Computed values

Task: estimate the HSE06 ΔSCF on r2SCAN+rVV10 geometries result for a surface In atom (bonded to 4 O, and to 2 F of the adsorbate; 1.3 Å below the adsorbate-free surface's top heavy atom) beside intact adsorbed MoF6 on InGaZnO$_{4}$ (amorphous, 6.9 surface OH per nm²) (adsorbed at a surface density of 0.86 × 10¹⁴ per cm²) (remark: its lab check passed, but had no case like this; one small patch, and a learned potential made the glass; the surface is metastable, as it has a lower form; at best metastable, as a reacted form is lower; a bond of the surface opens).
Answer: In 3d5/2 BE shift from the substrate signal 0.79 eV

Task: estimate the HSE06 ΔSCF on r2SCAN+rVV10 geometries result for a surface In atom (bonded to 4 O and 2 F; 1.2 Å below the surface's top heavy atom; one of 3 alike) of In$_{2}$O$_{3}$(111) (bixbyite, fluorinated, bridging F at 3.4 nm⁻²) (remark: its lab check passed, but had no case like this).
Answer: In 3d5/2 BE shift from the substrate signal 0.57 eV

Q: What does PBEsol ΔSCF on r2SCAN+rVV10 geometries give for an In atom (bonded to 3 C, and to 3 Ru of the surface) of intact adsorbed InMe3 on Ru(0001)-(2×2) with 0.25 ML of O in hcp sites (adsorbed at a surface density of 0.99 × 10¹⁴ per cm²) (remark: not checked against measurements; at best metastable, as a reacted form is lower)?
A: The core-level In 3d5/2 binding-energy shift (relative to In bonded to 3 C in gaseous InMe3, after adding the adsorbate-free surface's work function) is -2.15 eV.